Calculated properties

| Crystal | Symmetry | System | lab value | Functional | Remark | Result |
|---|---|---|---|---|---|---|
| GeZr3O8 | P-4m2 | - | - | DFT-PBEsol | - | crystallographic density Dx 6.031 g/cm3; mean nearest-neighbour distance 2.013 Å; length of lattice vector a 3.522 Å; lattice constant c 10.53 Å; mean distance between the germanium site and the 4 closest atoms 1.969 Å |
| B1 silver(I) chloride | - | +1.6% uniaxial strain along [001] | unstrained AgCl (NaCl type, Fm-3m): density 5.57 g/cm³ | DFT-PBE | - | crystallographic density Dx 5.385 g/cm3; mean nearest-neighbour distance 2.786 Å; shortest Ag–neighbor distance in the first coordination shell 2.786 Å; first-shell Ag bond distance (max.) 2.848 Å; mean lateral strain ε_lat -0.614 % |
| MgHgZnTe₃ | P3m1 | P3m1 order with 50% unlike pairs | - | DFT-PBEsol | - | crystallographic density Dx 5.850 g/cm3; mean nearest-neighbour distance 2.709 Å; length of lattice vector a 8.948 Å; lattice constant c 11.02 Å |
| Ru2VN3 | P-6 | - | - | DFT-PBEsol | - | crystallographic density Dx 8.259 g/cm3; mean nearest-neighbour distance 1.964 Å; length of lattice vector a 5.015 Å; lattice constant c 2.724 Å; mean radius of the first coordination shell around the ruthenium site 2.054 Å |
| Ca₂ScNbO₆ | Pmm2 | - | - | DFT-PBEsol | - | crystallographic density Dx 3.985 g/cm3; mean nearest-neighbour distance 2.004 Å; length of lattice vector a 3.941 Å; b-axis lattice constant 7.907 Å; lattice constant c 4.199 Å; mean distance between the scandium site and the 5 closest atoms 2.030 Å |
| VNbTe₄ | P-6m2 | - | - | PBE+D3(BJ) | - | crystallographic density Dx 7.314 g/cm3; mean nearest-neighbour distance 2.737 Å; length of lattice vector a 3.584 Å; lattice constant c 13.35 Å; mean distance between the tellurium site and the 3 closest atoms 2.737 Å |
| GaGe2InTe5 | P3m1 | - | - | rev-vdW-DF2 | - | crystallographic density Dx 6.324 g/cm3; mean nearest-neighbour distance 2.889 Å; length of lattice vector a 4.201 Å; lattice constant c 16.63 Å; mean distance between the gallium site and the 6 closest atoms 2.951 Å |
| cubic zinc(II) sulfide | - | -1.5% biaxial strain in the (110) plane | unstrained ZnS (sphalerite, F-43m): density 4.09 g/cm³ | DFT-PBEsol | - | crystallographic density Dx 4.284 g/cm3; mean nearest-neighbour distance 2.302 Å; shortest S–neighbor distance in the first coordination shell 2.302 Å; first-shell S bond distance (max.) 2.312 Å; out-of-plane strain normal to (110) 1.192 % |
| ordered Ge₀.₇₅Sn₀.₂₅C | P3m1 | - | - | PBE+D3(BJ) | - | crystallographic density Dx 5.045 g/cm3; mean nearest-neighbour distance 1.957 Å; length of lattice vector a 3.295 Å; lattice constant c 13.46 Å; mean distance between the tin site and the 3 closest atoms 2.084 Å |
| Sb2WO6 | Aea2 | - | Sb2WO6 (tungstibite, P21212): density 6.9 g/cm³ (single crystal) | DFT-PBEsol | - | crystallographic density Dx 7.150 g/cm3; mean nearest-neighbour distance 1.939 Å; length of lattice vector a 5.313 Å; b-axis lattice constant 16.89 Å; lattice constant c 5.419 Å; mean distance between the antimony site and the 6 closest atoms 2.328 Å |
| LaScB₂S₆ | R-3 | - | - | DFT (r2SCAN) | - | crystallographic density Dx 2.997 g/cm3; mean nearest-neighbour distance 2.002 Å; length of lattice vector a 6.146 Å; lattice constant c 20.21 Å; mean distance between the lanthanum site and the 6 closest atoms 2.921 Å |
| CaGeCO | P3m1 | - | - | DFT (r2SCAN) | - | crystallographic density Dx 3.420 g/cm3; mean nearest-neighbour distance 2.044 Å; length of lattice vector a 3.695 Å; lattice constant c 5.779 Å; mean distance between the calcium site and the 4 closest atoms 2.342 Å |
| tungsten trisulphide | P4/mbm | - | - | DFT-PBEsol | - | crystallographic density Dx 3.688 g/cm3; mean nearest-neighbour distance 2.166 Å; length of lattice vector a 11.55 Å; lattice constant c 3.778 Å; smallest separation between any tungsten atom and another atom 2.122 Å |
| cubic titanium(IV) sulfide | Fd-3m | - | TiS2 (CdI2 type, P-3m1): density 3.242 g/cm³ (single crystal, measured density) | DFT-PBEsol | - | crystallographic density Dx 3.347 g/cm3; mean nearest-neighbour distance 2.407 Å; length of lattice vector a 9.615 Å; mean distance between the titanium site and the 6 closest atoms 2.407 Å |
| beta-cobalt metal | - | - | density 8.7 g/cm³ (α, fcc, high-temperature phase), a = 3.544 Å (αCo (fcc)) | DFT-PBE | doubtful | crystallographic density Dx 9.447 g/cm3; mean nearest-neighbour distance 2.447 Å; length of lattice vector a 3.460 Å; mean distance between the cobalt site and the 12 closest atoms 2.447 Å |
| NiPt | P-6m2 | - | - | DFT-PBEsol | - | crystallographic density Dx 16.14 g/cm3; mean nearest-neighbour distance 2.605 Å; length of lattice vector a 2.682 Å; lattice constant c 4.190 Å; mean distance between the nickel site and the 12 closest atoms 2.644 Å |
| ordered Zr₀.₅Hf₀.₅N | P-6m2 | - | - | DFT-PBE | - | crystallographic density Dx 10.38 g/cm3; mean nearest-neighbour distance 2.278 Å; length of lattice vector a 3.171 Å; lattice constant c 5.469 Å; mean distance between the hafnium site and the 6 closest atoms 2.272 Å |
| VMnAlC | P3m1 | P3m1 order with 17% unlike pairs | - | DFT-PBE | - | crystallographic density Dx 5.181 g/cm3; mean nearest-neighbour distance 2.158 Å; length of lattice vector a 2.897 Å; lattice constant c 25.55 Å |
| Ru₄PbSi₃ | R3 | - | - | DFT-PBEsol | - | crystallographic density Dx 10.04 g/cm3; mean nearest-neighbour distance 2.442 Å; length of lattice vector a 6.753 Å; lattice constant c 8.745 Å; mean distance between the lead site and the 13 closest atoms 2.846 Å |
| BiGaS2Te | Imm2 | - | - | DFT (r2SCAN) | - | crystallographic density Dx 4.699 g/cm3; mean nearest-neighbour distance 2.468 Å; length of lattice vector a 7.056 Å; b-axis lattice constant 7.462 Å; lattice constant c 12.63 Å; mean distance between the bismuth site and the 4 closest atoms 2.839 Å |
| GaSbSeTe2 | R3m | - | - | PBE+D3(BJ) | - | crystallographic density Dx 6.458 g/cm3; mean nearest-neighbour distance 2.845 Å; length of lattice vector a 4.051 Å; lattice constant c 28.54 Å; mean distance between the gallium site and the 6 closest atoms 2.791 Å |
| ZnSn₅Se₆ | Cmm2 | - | - | DFT (LDA) | - | crystallographic density Dx 6.286 g/cm3; mean nearest-neighbour distance 2.743 Å; length of lattice vector a 7.261 Å; b-axis lattice constant 21.20 Å; lattice constant c 3.888 Å; mean distance between the zinc site and the 4 closest atoms 2.503 Å |
| Ba2NbSnO6 | P4/mmm | - | - | DFT-PBE | - | crystallographic density Dx 6.457 g/cm3; mean nearest-neighbour distance 2.235 Å; length of lattice vector a 4.202 Å; lattice constant c 8.481 Å; mean distance between the niobium site and the 6 closest atoms 2.055 Å |
| TiSnO4 | Cmmm | - | - | DFT-PBEsol | - | crystallographic density Dx 5.651 g/cm3; mean nearest-neighbour distance 1.980 Å; length of lattice vector a 6.633 Å; b-axis lattice constant 6.653 Å; lattice constant c 3.071 Å; mean distance between the titanium site and the 6 closest atoms 1.969 Å |